Calculated properties

* Pt₄AuCu in P4/mmm, no. 123, V_Cu (q = 0), calculated in a cell of 24 atoms: HSE06 density of states within about 0.4 eV of the Fermi energy 0.804 states/eV per atom
* D019 Ti₃In in P6₃/mmc, no. 194, Bi_In, site fraction 1/6: r²SCAN length of lattice vector a 5.912 Å, c 4.775 Å, doped-site bond distance d_avg, averaged over the 12 nearest neighbours 2.973 Å, atomic volume change ΔΩ/Ω0 0.492 %
* SrLa₂(101̄0) slab in P3̄m1, no. 164, 13.1-Å-thick slab: r2SCAN+SOC (remark: doubtful: it includes the strain energy of another functional's geometry) surface energy 0.65 J/m^2
* CdHgZnS₃(100) slab in P2₁, no. 4, 12.0-Å-thick slab: LDA (remark: doubtful: it includes the strain energy of another functional's geometry) surface energy 0.43 J/m^2
* Cd3ZnS4 in Amm2, neutral O interstitial, 32-atom cell, from the pure elements: r²SCAN energy of formation -0.20 eV
* Ge₅S₂Se₂Te in Cm, no. 8, V_Se (q = 0) (site 2 of 2), supercell size: 30 atoms, reference: pure elements: r²SCAN (remark: doubtful: it includes the strain energy of another functional's geometry) energy of formation 1.88 eV
* CsLiCdTe2 in I-4m2: PET-OMat-S (machine-learned potential) single-crystal elastic constant C44 7.74 GPa, Poisson's ratio (Voigt–Reuss–Hill average) 0.265, isotropic aggregate VP 2.458 km s⁻¹, vt (polycrystal) 1.391 km s⁻¹, Debye temperature derived from elastic moduli 140.4 K
* α-Sn in Fd-3m, Zn substituting for Sn, 1 in 32: LDA (remark: doubtful) density of states within about 0.4 eV of the Fermi energy 0.280 states/eV per atom
* NbPt₂SeS₂Te₃ in Cm, no. 8: HSE06 (remark: doubtful: it includes the strain energy of another functional's geometry) alloy formation enthalpy from the Cm parent compounds NbPt₂Se₃Te₃ and NbPt₂S₃Te₃ -10.05 meV atom⁻¹
* Pd₅Te in C2/m, no. 12: HSEsol calculated energy band gap 0.00 eV; vs experimental value: Pd5Te (phase not stated): band gap = 0 eV (a metal, no gap)
* Nb₄Ir₅Zn in P4/mmm, no. 123: HSE06 density of states within about 0.2 eV of the Fermi energy 0.640 states/eV per atom
* Mn₃WO₆ in R3̄, no. 148, Mnᵢ (q = 0), supercell size: 40 atoms, reference: pure elements: PBEsol (remark: not the ground state; doubtful: the cell isn't fully relaxed) energy of formation 2.74 eV
* CaZn₃Al in I4mm, no. 107: PBEsol density of states within about 0.2 eV of the Fermi energy 0.416 states/eV per atom, shear modulus (VRH average) 33.80 GPa, Hill-averaged Young's modulus 87.50 GPa, single-crystal elastic constant C11 108.8 GPa, single-crystal elastic constant C12 39.38 GPa, single-crystal elastic constant C13 59.82 GPa
* Hf₃Zr₂Se₇Te₃ in P3m1, no. 156, S_Se (site 6 of 7), site fraction 1/21: rev-vdW-DF2 (remark: doubtful: it includes the strain energy of another functional's geometry) ΔE_sub -0.56 eV
* Fe4Zn3 in I4/mmm: PBEsol (remark: without LO-TO splitting) highest Γ-point phonon frequency 252 cm^-1
* ScZrCoSi2 in C2/m, (001) surface, 8.2 Å film: vdW-DF3-opt1 E_vac − EF 3.64 eV
* BaCaZnAs₂(110) slab in Cmc2₁, no. 36, 4.2-Å-thick slab: PBEsol electron affinity 2.05 eV
* SrBi₂SnO₆ in R3, no. 146: DD-RSH-CAM calculated maximum bandgap in the neighbourhood of the Fermi energy 4.646 eV, calculated energy gap between occupied and unoccupied states 4.646 eV
* Li₂TeF₆(112̄0) slab in P3̄1m, no. 162, 10.1-Å-thick slab: HSEsol (remark: doubtful: it includes the strain energy of another functional's geometry) surface energy 0.11 J/m^2
* Ti₄CrGa₃(100) slab in I4/mmm, no. 139, 10.7-Å-thick slab: PBEsol density of states within about 0.2 eV of the Fermi energy 0.812 states/eV per atom
* Sr2CaPd3Sb4 in P-4m2, neutral Sr vacancy, 30-atom cell: LDA density of states within about 0.4 eV of the Fermi energy 0.447 states/eV per atom
* Ca₄Nb₄SnGe₃ in Amm2, no. 38: vdW-DF2 (remark: doubtful: it includes the strain energy of another functional's geometry) alloy formation enthalpy from the I4/mmm parent compounds CaNbGe and CaNbSn 10.07 meV atom⁻¹
* In₂Ga₃P₃S₃ in Pm, no. 6, V_Ga (q = 0) (next to 3 P and 1 S), calculated in a cell of 33 atoms: HSE06 calculated energy gap between occupied and unoccupied states 0.000 eV
* In₅P₃Sb₂ in Imm2, no. 44: r²SCAN length of lattice vector a 4.353 Å, b 21.88 Å, c 6.131 Å, calculated density 5.180 g/cm^3, average nearest-neighbor distance ⟨dNN⟩ 2.608 Å, In–neighbour distance averaged over the 4 closest atoms 2.672 Å